Computed values

When Ca<sub>3</sub>NP<sub>2</sub>Y in Immm is calculated with DFT-PBEsol, the bulk modulus is 73 GPa.
When AsFeNb in P-62m is calculated with DFT-r2SCAN (remark: not the ground state; doubtful: it relaxed to a cell whose proportions differ from the given one's by over 8%), the density of states within about 0.2 eV of the Fermi level is 0.420 states/eV per atom, the spin polarisation near the Fermi level is 16.28 %, the shear modulus (Hill average) is 78.61 GPa, the Young's modulus (Hill average) is 206.7 GPa, the elastic constant C11 is 263.8 GPa and the elastic constant C12 is 129.8 GPa.
When BeSeTeZn in Pmm2 is calculated with PET-OMAD-S (machine-learned potential), the volume is 22.2 Å³ per atom.
When ordered Ba<sub>0.25</sub>Sr<sub>0.75</sub>S in P4/mmm is calculated with MS0, the theoretical band gap is 2.98 eV.
We ran DFT (LDA) on CrIr<sub>6</sub>Zr in P4/mmm (fixed VCrIr<sub>6</sub> cell) and found that its density of states within about 0.2 eV of the Fermi level is 0.610 states/eV per atom, its spin polarisation near the Fermi level is 14.15 %, its largest spin moment on one atom is 0.452 μB, its magnetocrystalline anisotropy (positive for an easy axis) is -0.038 meV/atom, its magnetocrystalline anisotropy per volume (positive for an easy axis) is -0.459 MJ/m³ and its orbital moment of the most magnetic element is 0.002 μB.
When sodium hexafluoroiridate(IV) in P-31m (at 10 gigapascals) is calculated with rev-vdW-DF2, the net moment is 0.11 μB per atom.
We ran rev-vdW-DF2 on 1T-niobium disulphide (ε = -1.5% along [0001], all other strain components zero) and found that its density of states within about 0.2 eV of the Fermi level is 0.576 states/eV per atom, its mean Fermi velocity is 4.608 10⁵ m/s, its energy relative to the unstrained cell is 1.100 meV/atom and its uniaxial stress, positive in tension is -0.964 GPa.
We ran DFT-HSE06 on Al<sub>2</sub>HfTi<sub>2</sub>Zn<sub>2</sub> in C2/m (+1.5% equibiaxial strain in (001)) and found that its theoretical band gap is 0.00 eV.
We ran r2SCAN+D3(BJ) on NiAs-type AlAs in P63/mmc (+2% biaxial strain in the (0001) plane, other dimensions held) and found that its density of states within about 0.2 eV of the Fermi level is 0.133 states/eV per atom, its energy relative to the unstrained cell is 9.449 meV/atom and its mean in-plane stress, positive in tension is 4.197 GPa.
We ran DFT (LDA) on TiTaS2Se2 in C2/m and found that its density of states within about 0.2 eV of the Fermi level is 0.453 states/eV per atom.
We ran MS0 on Co<sub>4</sub>Fe<sub>2</sub>MnPd<sub>2</sub> in P3m1 and found that its density of states within about 0.2 eV of the Fermi level is 0.686 states/eV per atom, its spin polarisation near the Fermi level is -41.65 % and its largest spin moment on one atom is 3.072 μB.
When CrCsS<sub>2</sub> in Immm (non-spin-polarized) is calculated with DFT-PBEsol, the density of states within about 0.4 eV of the Fermi level is 0.837 states/eV per atom and the energy relative to the ferromagnetic start is 10.66 meV per Cr atom.
We ran SevenNet-l3i5 (machine-learned potential) on MoSe<sub>6</sub>Ti<sub>3</sub> in R-3 and found that its elastic constant C44 is 52.28 GPa, its Poisson's ratio (Hill average) is 0.257, its longitudinal speed of sound in a polycrystal is 4.492 km/s, its transverse speed of sound in a polycrystal is 2.570 km/s and its elastic Debye temperature is 310.9 K.
When Sc4GeSe3 in Cmmm is calculated with PET-OMat-S (machine-learned potential) (remark: without LO-TO splitting), the top optical phonon is 252 cm⁻¹.
We ran HSE06+D3 on ordered TiBr<sub>2.5</sub>I<sub>0.5</sub> in Amm2 and found that its theoretical band gap is 1.62 eV.
When hafnium diselenide in Pnma is calculated with WC (remark: doubtful: it includes the strain energy of another functional's geometry), the energy of formation is -1.15 eV per atom.
We ran DFT-r2SCAN on Cu2CdSiS2Se2 in Fmm2 and found that its lowest optical phonon at the zone centre (negative if imaginary) is 50.86 cm⁻¹.
When VSn in P213 (on the lattice of VGe) is calculated with DFT-r2SCAN, the bulk modulus is 321 GPa.
We ran DFT-PBEsol on W3Ru2 in R-3m and found that its volume is 15.0 Å³ per atom.
We ran MACE-MPA-0 (machine-learned potential) on NbO<sub>8</sub>Ti<sub>2</sub>V in P2/m (+1.5% equibiaxial strain in (001)) and found that its energy relative to the unstrained cell is 3.955 meV/atom and its mean in-plane stress, positive in tension is 3.765 GPa.
We ran vdW-DF2 on BrHHfSe in R3m and found that its energy of formation is -1.15 eV per atom.
When AuPSeTe in R3m is calculated with DFT-HSE06 (remark: doubtful: it includes the strain energy of another functional's geometry), the energy of formation is 0.18 eV per atom.
When AuCs<sub>4</sub>O<sub>2</sub>RbS in P4/mmm is calculated with DFT-PBEsol, the shear modulus (Hill average) is 8.53 GPa, the Young's modulus (Hill average) is 22.75 GPa, the elastic constant C11 is 39.95 GPa, the elastic constant C12 is 9.16 GPa and the elastic constant C13 is 13.29 GPa.
We ran PET-OMAD-S (machine-learned potential) on AgAlF<sub>6</sub> in R-3 (-2% strain applied along the [0001] axis) and found that its energy relative to the unstrained cell is 0.825 meV/atom and its uniaxial stress, positive in tension is -1.165 GPa.
When COScY in P6<sub>3</sub>mc (fixed YAlCO cell) is calculated with DFT-r2SCAN, the onset of strong absorption (10 per μm) is 2.178 eV, the reflectance at 589 nm is 31.44 %, the refractive index at 589 nm is 3.509, the extinction coefficient at 589 nm is 0.377, the refractive index at 193 nm is 2.033 and the extinction coefficient at 193 nm is 1.028.
We ran DFT-PBEsol on AgCo<sub>2</sub>Cu<sub>2</sub>In in P3m1 and found that its volume is 13.3 Å³ per atom.
We ran DFT-HSE06 on Ag<sub>3</sub>Co<sub>2</sub>Ni<sub>3</sub> in Amm2 and found that its density of states within about 0.2 eV of the Fermi level is 0.253 states/eV per atom, its spin polarisation near the Fermi level is -17.73 % and its largest spin moment on one atom is 2.175 μB.
We ran DFT-r2SCAN on C<sub>4</sub>GeSi<sub>4</sub>Sn in Cm and found that its volume is 13.0 Å³ per atom.
We ran MS2 on Mg<sub>6</sub>O<sub>8</sub>Sn in Fm-3m and found that its theoretical smallest direct gap is 4.256 eV.
When MgPRu<sub>2</sub> in Cmcm is calculated with MACE-MPA-0 (machine-learned potential) (remark: without LO-TO splitting), the top optical phonon is 448 cm⁻¹.
We ran MGGAC on silicon diselenide in P2<sub>1</sub>/c and found that its theoretical band gap is 3.23 eV. Measurements on SiSe2 (phase not stated) find a band gap of 2.4 eV.
We ran DFT-PBEsol on Pd<sub>6</sub>TiY in Pmm2 and found that its elastic Debye temperature is 312.1 K.